First-principles data

Within r²SCAN, θ-CuAl₂ with Si substituted on Cu sites at the (112)[11̄0] symmetric tilt grain boundary (one solute atom per 0.83 nm²) (remark: not checked against measurements) is found to have a lowest segregation energy, referenced to a substitutional site in bulk CuAl₂ (negative values favour segregation) of 0.20 eV.